First-principles data

transition-state theory on r2SCAN+rVV10 gives a single palladium atom on the (111) face of gold (remark: this method missed its lab check on barriers) a single-path hopping rate in the most favorable direction at 25 °C of 1.7e+10 s⁻¹ and a single-path hopping rate in the most favorable direction at 100 °C of 4.5e+10 s⁻¹.